Computed values

V4Fe5Ge [P4/mmm] | r2SCAN (remark: doubtful) | lattice constant a: 2.958 Å | lattice constant c: 14.33 Å | density: 7.355 g/cm³ | mean distance to the nearest neighbour: 2.515 Å